Computed values

Hf0.5Zr0.5O2 (polar orthorhombic Pca2₁) doped with Y on 6.25% of the cation sublattice and charge-balanced by vacancies on 1.56% of O sites ((111) film at +3% biaxial strain, one quasi-random Hf15Zr15Y2O63 cell, uniform polarization reversal through the tetragonal structure) was studied in GGA-PBEsol (remark: not checked against measurements; the tetragonal structure is distorted), where its switching barrier E_b equals 12.5 meV per formula unit, its energy difference between the reversed and initial states at fixed dopant positions equals 7.3 meV per formula unit and its spontaneous polarization P_s (half the switched charge along c) equals 38.4 μC/cm².